Simulation summary

* amorphous mixed oxide of indium, gallium and zinc in the atomic proportions 10:1:1, O atom (bonded to 2 In and 1 Zn; 3.41 Å from the defect) at interstitial H (charge -1; as H on metal; nearest metals In at 1.8 Å, In at 2.6 Å, In at 2.9 Å, In at 3.0 Å and In at 3.1 Å): LAK on r2SCAN geometries (remark: such values missed their lab check; a learned potential made the glass; the structure isn't a minimum in HSE06; usually not the lowest form at this charge) quadrupole coupling C_Q of ¹⁷O -2.93 MHz
* Si-C bond cleavage in aqueous solution at the corner Si(OH)-CH2 site of the otherwise H-capped Si4(CH2)6 cage (model cluster for SiC) by OH⁻, with 3 extra explicit water molecules and 1 M etchant, via an associative route: ωB97M-V/SMD//B3LYP-D4 (remark: this method missed its lab check) gas-phase electronic part of the Gibbs energy barrier at 25 °C -24.7 kJ/mol, continuum solvation part of the Gibbs energy barrier at 25 °C 85.9 kJ/mol, zero-point part of the Gibbs energy barrier at 25 °C 9.3 kJ/mol, thermal enthalpy part of the Gibbs energy barrier at 25 °C -0.3 kJ/mol, entropic (-TΔS) part of the Gibbs energy barrier at 25 °C 55.3 kJ/mol
* amorphous In-Ga-Zn oxide (In:Ga:Zn = 3:2:1), Ga atom (bonded to 5 O; to 4 O without the defect; 2.36 Å from the defect) at interstitial H (charge -1; as a hydroxyl; nearest metals Ga at 2.4 Å, Ga at 2.5 Å, Zn at 2.5 Å, In at 2.7 Å and In at 2.7 Å): DFT (r2SCAN) (remark: such values missed their lab check; a learned potential made the glass; it may ionize in a larger cell; metals trap two of the electrons, and in HSE06 such forms are almost never as stable as charge +1; the sign means little, as η is near 1) quadrupole coupling C_Q of ⁷¹Ga -29.0 MHz, field-gradient asymmetry η 0.93
* wurtzite CdSe (P63mc), interstitial Ag: r2SCAN+rVV10 with HSE06 band edges + a hydrogenic model with r2SCAN's band mass (remark: a lower state may be missing; spin-orbit coupling matters here, and is left out; less sure for a partly filled d or f shell) transition level above valence band (+1/0) 1.57 eV, transition level below conduction band (+1/0) 0.02 eV
* amorphous SiO2 with 4.1 OH per nm², gain peak (mostly the O-C stretch of CH3 bonded to O; the higher in wavenumber of 2 such) in the infrared difference spectrum (after less before, reacting groups only, field normal to the surface, 20 cm-1 line width) of the step O-H* + O-Hf(OMe)3* → (O)2Hf(OMe)2* + MeOH (earlier: Hf(OMe)4 monomer binds at O-H and loses OMe as MeOH), 1.5 nm² cell: r2SCAN+rVV10 (remark: not checked against measurements; one small patch, and a learned potential made the glass; the product may have lower forms) infrared intensity gained (per cell, as that of one line of the same height) 320 km/mol
* Ga-site vacancy close to the HfO2/GaN(0001) interface, interface 1 between Ga-polar GaN (0001) and HfO2, 6.1 Å into the GaN, site with 4 N bonds, ε_F at VBM of GaN, α-Ga reference: DFT (r2SCAN) (remark: one site in one model; the defect moves or rebonds away from this site; not checked against measurements) formation energy (charge +4) 6.76 eV, formation energy (charge +3) 6.57 eV, formation energy (charge +2) 7.12 eV
* La2O3 (amorphous), reaction La-O + H2 → La-H + H-O of one molecule with one La-O bond, at the saddle point of the reaction at a single typical 2.41 Å bond, target La 7-fold coordinated by O, leaving O 3-fold by La at 104° and 122° to the bond: r2SCAN+rVV10 (remark: a learned potential made the glass; other bonds change too; the attacked bond doesn't fully break; the product is barely a minimum) Bader charge of the attacked La 2.10 e, Bader charge of the leaving O -1.34 e, Bader charge of the molecule's attacking H -0.49 e, Bader charge of the transferred H 0.38 e
* amorphous GeSe with one added Mo atom, defect charge +3, energetically preferred site of each cell, arithmetic mean over cells: DFT (r2SCAN) (remark: this method missed its lab check; a learned potential made the glass) distance from Mo to its nearest atom 2.56 Å
* As vacancy near the interface of Al2O3 on cation-terminated In0.5Ga0.5As(001), d = 7.9 Å from interface 1 on the In0.5Ga0.5As side, upper In0.5Ga0.5As (001) face with cation termination contacting Al2O3, 2×Ga + 2×In coordination: hybrid DFT (HSE06) (remark: one site in one model; one charge is only metastable; not converged with the cell's size; this method missed its lab check; includes rebonding) mass-weighted displacement ΔQ between the charge states (+1/-1) 12.2 amu^½ Å
* surface reaction SiH3N(CH3)2_ad → SiH2N(CH3)2_ad + H_ad on Si-terminated Mo3Si(110) in the presence of 8.9 coadsorbed Cl per nm², lateral cell area: 1.35 nm²: RPBE//rev-vdW-DF2 (remark: the layer rearranges into a higher form than its reference, and a lower one may exist; the reactant is unbound in this method, so this means little) activation barrier from the adsorbed reactant 2.87 eV
* reaction MoCp(CO)2(NO)* + O* → Mo(CO)2(NO)* + cyclo[CH(O)CHCHCHCH]* on Mo(110) precovered with 4.6 O per nm², lateral cell area: 1.75 nm²: r2SCAN+rVV10//rev-vdW-DF2 (remark: the same calculation in rev-vdW-DF2 missed its lab check on clean surfaces' barriers; only an estimate, as no saddle converged; further bonds break past the saddle) activation barrier from the separately adsorbed reactants 4.79 eV
* isolated F adatom on Os(0001): DFT (PBEsol) (remark: not checked against measurements) adsorption energy from the free atom (negative if bound) -4.241 eV
* monoclinic HfO2 (P21/c), interstitial Ni, net spin 0 μB at charge +2 and 1 μB at charge +1: r2SCAN + one-dimensional multiphonon theory with HSE06 coupling (remark: from an extrapolated curve; other routes probably dominate; depends on where the coupling is taken; such values missed their lab check badly, and real capture can be far faster) direct multiphonon capture cross-section at 300 K (electron capture at charge +2) 1.9e-21 cm²
* amorphous In-Ga-Zn oxide (In:Ga:Zn = 2:1:3), In atom (bonded to 6 O; 2.63 Å from the defect) at interstitial H (charge +1; as a hydroxyl; nearest metals In at 2.5 Å, Zn at 2.6 Å, In at 2.6 Å, Zn at 2.7 Å and Zn at 2.8 Å): LAK on r2SCAN geometries (remark: such values missed their lab check, which had only other elements; a learned potential made the glass; the sign means little, as η is near 1) quadrupole coupling C_Q of ¹¹⁵In -49 MHz
* (100) LiF surface, ligand transfer F* + B(CH3)3 → CH3* + BF(CH3)2, which hands CH3 to a top Li atom (originally bonded to 5 F), A = 1.18 nm² per surface cell: HSE06-D3(BJ)//r2SCAN+rVV10 (remark: not checked against measurements) adsorption energy before reaction (negative if bound) -0.56 eV
* Zn_Si substitutional defect at the (011) twin boundary in MnP-type NiSi, most stable solute configuration, Γ = 1/0.66 atoms/nm²: DFT (r2SCAN) shortest Zn-Ni distance from the solute 2.38 Å, shortest Zn-Si distance from the solute 2.61 Å, Bader charge of the Zn solute 0.32 e, Voronoi volume of the Zn solute 13.3 Å³
* ScAl (Pm-3m), Ga migration by the vacancy mechanism, starting from Ga on Sc's site and a vacancy of Sc, whose lowest pair has Ga moved to Al's site: PBEsol on r2SCAN geometries (remark: the same calculation in r2SCAN missed its lab check; the whole cell distorts, so it may depend on the cell's size; an upper bound) activation energy of diffusion at a fixed vacancy concentration 0.99 eV
* bare rutile SnO2(110), ordered monolayer of the phosphonic acid C6H6F9O3P (R-PO(OH)2 → RPO3H* + H*, R = 1H,1H,2H,2H-perfluorohexyl, H* on a surface anion), 3.11 molecules per nm², 2 per cell: rev-vdW-DF2 (remark: this kind of calculation missed its lab check; sensitive to the slab's thickness; a proton has passed between the heads, so the equation gives their average form) monolayer thickness (from the uncoated surface's top atom to the molecules', not counting H) 8.3 Å
* Cu (Fm-3m), ordered alloy with Sc substituting for 1 of 16 Cu atoms, Cu15Sc (neutral, Im-3m), loaded in tension along [110] with the transverse and shear stresses relaxed: DFT (r2SCAN) volume change (at 1% tensile strain) 0.3 %, volume change (at 2.5% tensile strain) 0.6 %, volume change (at 3.8% tensile strain) 0.9 %, volume change (at 4.4% tensile strain) 1.0 %, volume change (at 5% tensile strain) 1.1 %, volume change (at 6.2% tensile strain) 1.2 %
* thermal ALD of MoSi2 on Mo/Si-terminated tetragonal MoSi2(110) from MoH2Cp2, then SiH3Cl, doses: 10 Pa for 2 s then 100 Pa for 10 s, with 5 s purges: a mean-field microkinetic model on RPBE//rev-vdW-DF2 (worse than guessing on published processes) (remark: this model missed its lab check; the precursor already loosens a ligand as it lands; the model has no sink for the precursor's carbon, so any that stays limits growth; no growth of MoSi2, with solid C favoured; that may be false, as this functional puts deposition too far uphill) net Mo growth per cycle (100 °C) 0.00 atoms/nm², net Si growth per cycle (100 °C) 0.00 atoms/nm², net Mo growth per cycle (200 °C) 0.00 atoms/nm², net Si growth per cycle (200 °C) 0.00 atoms/nm², net Mo growth per cycle (300 °C) 0.00 atoms/nm², net Si growth per cycle (300 °C) 0.00 atoms/nm²
* Sn_4 on W(110)-(2×1)-O (0.5 ML, threefold hollow sites), best structure from the search, no reaction with the substrate: DFT (PBEsol) (remark: the same calculation in r2SCAN+rVV10 missed its lab check; a larger cell may hold a lower, longer shape; the program warned about an electronic state; the flat form isn't level) binding energy per atom against free atoms (positive if bound) 3.62 eV
* otherwise adsorbate-free Ge(001)-(2×1), reaction SnH2* → Sn* + H2(g) (elimination from an adsorbed fragment; the group's H leaves with one of its own H atoms) bridging neighbouring atoms of two dimers in one row (Ge and Ge), lateral cell area of 2.56 nm²: transition-state theory on RPBE//r2SCAN+rVV10 (remark: not checked against measurements; a state with two lone dangling bonds may have a lower, spin-polarized form; the surface rearranged as it relaxed) log10 of the rate constant of crossing the barrier in s⁻¹ (300 °C) 6.5, log10 of the rate constant of crossing the barrier in s⁻¹ (400 °C) 7.5, log10 of the rate constant of crossing the barrier in s⁻¹ (500 °C) 8.2
* structurally distorted (100)-oriented cubic TaN with a bare surface, N atom (bonded to 2 C and Sn, and to Ta of the surface; one of 2 alike) of intact adsorbed Sn(NMe2)4, θ = 0.65 nm⁻²: r2SCAN ΔSCF on r2SCAN+rVV10 geometries (remark: its lab check passed, but had no case like this; the thin slab distorts; the surface is metastable, as it has a lower form; the slab is probably too thin, so it may be 0.4 eV off; at best metastable, as a reacted form is lower) core-level N 1s binding energy (from the Fermi level, calibrated to one measured line) 399.54 eV, core-level N 1s binding-energy shift (relative to the substrate's own line) 1.12 eV, initial-state part of the N 1s shift (relative to the substrate's own line) 0.17 eV, final-state (screening) part of the N 1s shift (relative to the substrate's own line) 0.95 eV
* cleavage of the Si–Si bond in the Si cluster model SiH(SiH3)2-SiH3 by aqueous HF2⁻, without additional explicit water molecules, etchant 1 mol L⁻¹, direct path (no adduct): ωB97M-V/C-PCM//B3LYP-D4 (remark: this method missed its lab check; with so few waters the separated reactants lie too high, so the etchant seems too reactive) Gibbs energy of the reactant complex relative to the separated reactants (25 °C) 25.0 kJ/mol, Gibbs energy of the first transition state relative to the separated reactants (Si-F forms and Si-Si breaks, 25 °C) 84.3 kJ/mol, Gibbs energy of the intermediate relative to the separated reactants (with the bond broken and a new group on the center, 25 °C) 80.3 kJ/mol, Gibbs energy of the second transition state relative to the separated reactants (H transfer, 25 °C) 80.6 kJ/mol, Gibbs energy of the product complex relative to the separated reactants (25 °C) -65.0 kJ/mol